## Pd2CuPt3Rh3Ti3 (space group P-1, no. 2)
PBEsol results
mean density of states in a window of roughly ±0.4 eV centred on E_F: 0.524 states/eV per atom
G_H: 118.5 GPa
isotropic Young's modulus in the Voigt–Reuss–Hill (VRH) scheme: 305.6 GPa
largest normal-mode wavenumber at the simulation cell's Brillouin-zone center: 250.9 cm-1
ΔH_mix relative to TiRhPtPd (Pmmm) and TiRhPtCu (Pmmm): -0.279 meV/atom
ν (Hill average): 0.289

## Hf4SiN2 (space group Cmcm, no. 63), In replacing Si, substituted fraction x = 1/4
MS-B86bl results
mean density of states in a window of roughly ±0.4 eV centred on E_F: 0.377 states/eV per atom